DFT results

## triclinic Zr3S4 (P-1, No. 2)
r²SCAN results
average QTAIM charge of Zr: 1.82 e
average QTAIM charge of S: -1.37 e